Calculated properties

1. PdTe₂Se₃ in Pm: PET-OMAD-S (machine-learned potential) atomic volume 24 Å³/atom
2. MgCu4In in F-43m: SG4 calculated Eg 0.0 eV
3. Sr5SeS3Te in Cm: DFT-PBEsol atomic volume 29 Å³/atom
4. Pb₅SnS₅Te in P3m1, -3% equibiaxial strain in (11-20), other strain components zero: r²SCAN+rVV10 DOS within ~0.4 eV of EF 0.077 states/eV per atom
5. GaSnIO₆ in P312: BLYP (remark: without LO-TO splitting) ω_max(Γ) 578 cm^-1
6. Zn₂In in Pmmn: DFT-PBEsol (remark: without LO-TO splitting) ω_max(Γ) 220 cm^-1
7. Pb6S2Se3Te in P2/m: MACE-MPA-0 (machine-learned potential) atomic volume 30 Å³/atom
8. Au₂PdIn in I-4m2: LDA (VWN) DOS within ~0.2 eV of EF 0.406 states/eV per atom
9. SO₂ in Aea2: GW (G0W0@HSE06) calculated smallest valence-to-conduction band gap at the same k-point 7.637 eV
10. MgLaNi₂P₂ in P-3m1: DFT-PBEsol (remark: without LO-TO splitting) ω_max(Γ) 326 cm^-1
11. SrZnSi in P6₃/mmc: DFT-HSE06 (remark: without LO-TO splitting) ω_max(Γ) 294 cm^-1
12. ScAlN₂ in P4/mmm, at a pressure of 8 GPa: DD-PBE0 calculated smallest valence-to-conduction band gap at the same k-point 1.283 eV
13. HfRu2In in Immm: DFT-PBEsol DOS within ~0.4 eV of EF 0.956 states/eV per atom
14. Na₄AuI₂Cl in P2/m: MACE-MPA-0+D3(BJ) (machine-learned potential) atomic volume 28 Å³/atom
15. PtPdSe₄ in P2₁/c, under biaxial strain of +1.5% in the (001) plane: M06-2X calculated smallest valence-to-conduction band gap at the same k-point 3.777 eV
16. RuCu in Amm2: DFT-PBEsol B0 247 GPa